Computed values

Formula	Space group	Method	Calculated widest gap near the Fermi level [eV]	Calculated gap between filled and empty levels [eV]
orthorhombic BiSbSe3	Pmn2_1, No. 31	LDA	0.688	0.688